{"compound": "C6H4ClN3", "space_group": "P-1", "method": "PET-MAD-S 1.6+D3(BJ) (machine-learned potential)", "ΔHf [eV per atom]": 0.02}
{"compound": "Ta2Se", "space_group": "C2/m", "method": "OFR2", "remark": "doubtful: it includes the strain energy of another functional's geometry", "ΔHf [eV per atom]": -0.46}
{"compound": "SrCu3O4", "space_group": "Pm-3n", "method": "BEEF-vdW", "remark": "doubtful: it includes the strain energy of another functional's geometry", "ΔHf [eV per atom]": -1.15}
{"compound": "CsBrF2", "space_group": "R-3m", "method": "DFT-r2SCAN", "ΔHf [eV per atom]": -1.95}